Computed values

Formula  Symmetry  Functional  Remark  Highest zone-centre vibration of the computed cell [cm⁻¹]
BrI  Cmcm  HSE06+D3(BJ)  doubtful: it relaxed to a cell whose proportions differ from the given one's by over 8%  178.6